At the r2SCAN+rVV10 level, a top Zr atom (originally bonded to 6 F) carrying 1 tfac (the surface has 1 F fewer; tfac = trifluoroacetylacetonate) on β-ZrF4(100) (1.54 nm² cell) shows a Bader charge of the Zr atom of 2.86 e, a Q_Bader(ligands, total) of -0.54 e, a Zr atom outward displacement of 0.03 Å, a minimum bond length of the Zr atom to the surface of 2.05 Å and a number of surface bonds retained by the Zr atom of 5.